DFT results

[DFT (PBEsol)] CuO (P4₂/mmc): lattice constant a = 2.891 angstrom, c-axis lattice parameter = 5.103 angstrom, mass density = 6.196 g/cm^3, ⟨dNN⟩ = 1.928 angstrom, smallest interatomic separation = 1.928 angstrom; vs experiment: CuO (tenorite, C2/c): density = 6450 kg/m³
[optB88-vdW] In2GaAs3 (I-4m2), (100) surface, 8.4 Å film: ionization potential (IP) = 4.98 eV